Simulation summary

| Formula | Space group | Functional | Result | measured |
|---|---|---|---|---|
| Sc2ZrN3 | Immm | DFT-PBEsol | ρ_calc 5.45 g/cm^3; formation energy with respect to competing phases -2 meV per atom; electronic density of states at the Fermi level N(EF) 0.19 per eV per atom | - |
| HgCd4Ga2Se8 | I-4m2 | r²SCAN+rVV10 | ρ_calc 5.82 g/cm^3; formation energy with respect to competing phases 26 meV per atom; atomisation energy per atom 2.88 eV/atom | - |
| V3O4F2 | Pmn21 | r²SCAN+U | ρ_calc 4.46 g/cm^3; formation energy with respect to competing phases 16 meV per atom | - |
| Pd2AsTe | P-6m2 | DFT (r2SCAN) | ρ_calc 8.77 g/cm^3; formation energy with respect to competing phases 85 meV per atom; atomisation energy per atom 3.63 eV/atom; electronic density of states at the Fermi level N(EF) 0.51 per eV per atom | - |
| TiGaGe | Cmcm | DFT (r2SCAN) | ρ_calc 6.66 g/cm^3; formation energy with respect to competing phases 17 meV per atom; atomisation energy per atom 4.26 eV/atom; electronic density of states at the Fermi level N(EF) 0.50 per eV per atom | - |
| double perovskite Ba2NiWO6 | - | r²SCAN+U | ρ_calc 7.70 g/cm^3; formation energy with respect to competing phases -31 meV per atom | - |
| Pr3GaSi3 | Imm2 | DFT (r2SCAN) | ρ_calc 5.82 g/cm^3; formation energy with respect to competing phases 5 meV per atom; electronic density of states at the Fermi level N(EF) 0.43 per eV per atom | - |
| SrAgBi | P63/mmc | DFT (r2SCAN) | ρ_calc 7.40 g/cm^3; formation energy with respect to competing phases -41 meV per atom; atomisation energy per atom 3.04 eV/atom; electronic density of states at the Fermi level N(EF) 0.01 per eV per atom | - |
| MgZn2Se3 | Cc | r²SCAN+rVV10 | ρ_calc 4.60 g/cm^3; formation energy with respect to competing phases 20 meV per atom; atomisation energy per atom 3.24 eV/atom | - |
| ScAsS | Pnma | r²SCAN+rVV10 | ρ_calc 4.67 g/cm^3; formation energy with respect to competing phases 27 meV per atom; atomisation energy per atom 5.01 eV/atom; electronic density of states at the Fermi level N(EF) 0.01 per eV per atom | - |
| Sr2CuO2Cl | R-3m | r²SCAN+U+rVV10 | ρ_calc 4.04 g/cm^3; formation energy with respect to competing phases 21 meV per atom | - |
| TiICl2 | P-1 | r²SCAN+U+rVV10 | ρ_calc 3.47 g/cm^3; formation energy with respect to competing phases 10 meV per atom | - |
| ScCu2Si2 | I4/mmm | DFT (r2SCAN) | ρ_calc 5.23 g/cm^3; formation energy with respect to competing phases -35 meV per atom; atomisation energy per atom 4.76 eV/atom; electronic density of states at the Fermi level N(EF) 0.20 per eV per atom | - |
| MgGa2Te2S2 | P-3m1 | r²SCAN+rVV10 | ρ_calc 4.42 g/cm^3; formation energy with respect to competing phases -7 meV per atom; atomisation energy per atom 3.60 eV/atom | - |
| Sb2Te3 | R-3m | r²SCAN+rVV10 | ρ_calc 6.67 g/cm^3; atomisation energy per atom 2.58 eV/atom; electronic density of states at the Fermi level N(EF) 0.164 per eV per atom | density 6.5 g/cm³ (rhombohedral), cohesive energy 2.53 eV per atom (heats of formation) |
| Nb2Se2S | P21/m | DFT (r2SCAN) | ρ_calc 6.24 g/cm^3; formation energy with respect to competing phases 50 meV per atom; atomisation energy per atom 5.27 eV/atom; electronic density of states at the Fermi level N(EF) 0.46 per eV per atom | - |
| Sc5O7 | C2/m | DFT (r2SCAN) | ρ_calc 3.79 g/cm^3; formation energy with respect to competing phases 66 meV per atom; atomisation energy per atom 7.02 eV/atom; electronic density of states at the Fermi level N(EF) 0.14 per eV per atom | - |
| ScPt5Al2 | I4/mmm | DFT (r2SCAN) | ρ_calc 14.75 g/cm^3; formation energy with respect to competing phases -28 meV per atom; electronic density of states at the Fermi level N(EF) 0.18 per eV per atom | - |
| TiTeS | P3m1 | r²SCAN+D4 | ρ_calc 4.84 g/cm^3; formation energy with respect to competing phases 14 meV per atom; electronic density of states at the Fermi level N(EF) 0.32 per eV per atom | - |
| Li2SrGeTe4 | I-42m | r²SCAN+rVV10 | ρ_calc 4.72 g/cm^3; formation energy with respect to competing phases 6 meV per atom; atomisation energy per atom 3.37 eV/atom | - |
| alpha-CuVO3 | - | DFT (r2SCAN) | ρ_calc 4.90 g/cm^3; formation energy with respect to competing phases 51 meV per atom; atomisation energy per atom 5.28 eV/atom | - |
| K4SnSe4 | Pnma | r²SCAN+rVV10 | ρ_calc 3.21 g/cm^3; formation energy with respect to competing phases -34 meV per atom; atomisation energy per atom 3.20 eV/atom | K4SnSe4 (orthorhombic): density 3.13 g/cm³ (single crystal, calculated from X-ray cell) |
| CuBC4N4 | P-43m | DFT (r2SCAN) | ρ_calc 1.90 g/cm^3; formation energy with respect to competing phases 492 meV per atom; atomisation energy per atom 5.76 eV/atom | density 1.94 g/cm³ (experimental density, not X-ray) |
| BiGe4Te5 | R-3m | DFT (r2SCAN) | ρ_calc 6.81 g/cm^3; formation energy with respect to competing phases 139 meV per atom; atomisation energy per atom 2.90 eV/atom; electronic density of states at the Fermi level N(EF) 0.44 per eV per atom | - |
| La2In3Bi3 | Pmmm | r²SCAN+rVV10 | ρ_calc 8.98 g/cm^3; formation energy with respect to competing phases 24 meV per atom; atomisation energy per atom 3.64 eV/atom; electronic density of states at the Fermi level N(EF) 0.45 per eV per atom | - |
| Sc5Se8 | C2/m | DFT (r2SCAN) | ρ_calc 4.40 g/cm^3; formation energy with respect to competing phases 76 meV per atom; atomisation energy per atom 4.92 eV/atom; electronic density of states at the Fermi level N(EF) 0.37 per eV per atom | - |
| LiBa2CuN2 | P42/mnm | r²SCAN+rVV10 | ρ_calc 5.24 g/cm^3; formation energy with respect to competing phases 30 meV per atom; atomisation energy per atom 3.82 eV/atom; electronic density of states at the Fermi level N(EF) 0.12 per eV per atom | - |
| NiGa5 | I4/mcm | DFT-PBEsol | ρ_calc 7.23 g/cm^3; formation energy with respect to competing phases -4 meV per atom; electronic density of states at the Fermi level N(EF) 0.22 per eV per atom | - |
| Sr4Se3S | R-3m | DFT (r2SCAN) | ρ_calc 4.28 g/cm^3; formation energy with respect to competing phases 4 meV per atom; atomisation energy per atom 4.61 eV/atom | - |
| KAg2AsO4 | I-42m | r²SCAN+rVV10 | ρ_calc 5.47 g/cm^3; formation energy with respect to competing phases -15 meV per atom; atomisation energy per atom 3.89 eV/atom | - |
| CdInAsS | R3m | r²SCAN+rVV10 | ρ_calc 5.20 g/cm^3; formation energy with respect to competing phases 20 meV per atom; atomisation energy per atom 3.08 eV/atom | - |
| HgSbAs | R3m | r²SCAN+rVV10 | ρ_calc 7.66 g/cm^3; formation energy with respect to competing phases 75 meV per atom; atomisation energy per atom 2.13 eV/atom; electronic density of states at the Fermi level N(EF) 0.176 per eV per atom | - |